PBEsol on HSE06 geometries run on wurtzite AlN (space group P63mc), B on Al's site next to interstitial H, charge 0, spin 1/2, about Cs symmetry, nucleus: Al with 4 N at 1.88 to 1.92 Å and 1 B at 2.46 Å, 2.46 Å from the atom with the most spin, mean of 2 alike (remark: this charge is never the stable one; the isotropic part lacks core polarization) finished: isotropic ²⁷Al hyperfine coupling a = 0.56 MHz, axial ²⁷Al hyperfine coupling b (A∥ = a + 2b) = 4.83 MHz